Simulation summary

We ran evGW0 from r2SCAN on MgAl2SnP4 in I-4 and found that its lowest direct quasiparticle bandgap at the evGW₀ level is 2.58 eV.
When zinc blende GeSi is calculated with evGW0 from r2SCAN, the lowest direct quasiparticle bandgap at the evGW₀ level is 2.68 eV.
When WSi2N4 in R3m is calculated with evGW0 from r2SCAN, the lowest direct quasiparticle bandgap at the evGW₀ level is 3.55 eV.
We ran evGW0 from r2SCAN on CsGaS2-mC16 in C2/c and found that its lowest direct quasiparticle bandgap at the evGW₀ level is 5.44 eV.
We ran evGW0 from r2SCAN on RbScAl4CTeSe5 in Cm and found that its lowest direct quasiparticle bandgap at the evGW₀ level is 2.75 eV.
We ran evGW0 from r2SCAN on Cd3SiO4F2 in Pnma and found that its lowest direct quasiparticle bandgap at the evGW₀ level is 4.87 eV.
We ran evGW0 from r2SCAN on Ge3F8 in P21/c and found that its lowest direct quasiparticle bandgap at the evGW₀ level is 8.18 eV.
We ran evGW0 from r2SCAN on Ba2GaNbO6 in Fm-3m and found that its lowest direct quasiparticle bandgap at the evGW₀ level is 5.38 eV.